Computed values

Calculations on the dissociation of adsorbed SiFI₃ into adsorbed SiFI₂ and adsorbed I on the Si-terminated (021) surface of ZrSi₂ (c < a < b setting) with rev-vdW-DF2 (remark: not checked against measurements) yield a reaction energy (each species adsorbed separately) of -1.72 eV. Calculations on an O atom (bonded to 2 In and 2 Zn; 3.76 Å from the defect) at an O vacancy holding two H (charge +2; as one H on metal and a hydroxyl; the missing O was bonded to 3 In; nearest metals In at 2.0 Å, In at 2.1 Å, In at 2.3 Å, Zn at 3.4 Å and In at 3.6 Å) in a-InZnO (In:Zn = 5:1) with HSE06 on r2SCAN geometries (remark: such values missed their lab check; a learned potential made the glass) yield a quadrupole coupling C_Q of ¹⁷O of 1.43 MHz. With HSE06 on r2SCAN geometries, we obtain for a Zn atom (bonded to 4 O; 2.52 Å from the defect) at an O vacancy holding two H (charge +2; as one H on metal and a hydroxyl; the missing O was bonded to 1 In, 1 Ga and 2 Zn; nearest metals Zn at 2.0 Å, Zn at 2.0 Å, In at 2.2 Å, Ga at 2.4 Å and Zn at 3.4 Å) in In-Ga-Zn oxide (amorphous, 1:1:2 metal atomic ratio) (remark: such values missed their lab check; a learned potential made the glass) a quadrupole coupling C_Q of ⁶⁷Zn of 18.0 MHz. Calculations on a free-standing (100) ZnO slab (bct, P42/mnm) comprising 6 cation layers (2×1 slab with H$_2$O adsorbed on both sides, 4 per 36 Å² on each, indexed to a 5.5 × 5.5 × 3.3 Å cell) with PBEsol on r2SCAN+rVV10 geometries (remark: the same calculation in r2SCAN+rVV10 missed its lab check) yield a surface energy (mean of both faces, relative to the crystal and free H2O at 0 K) of -1.06 J/m2 and an energy change from the bare film (per H2O taken up, negative if favorable) of -0.969 eV.